DFT results

A neutral Au monovacancy ($\mathrm{V_{Au}}$) (site 2 of 3) in Ca$_2$Au$_4$Ga$_3$Sn in P-4m2 (periodic cell with 30 atoms) was studied in r2SCAN, where its average outward displacement of the defect's nearest neighbors equals -0.184 angstrom and its largest displacement of a host atom equals 0.202 angstrom.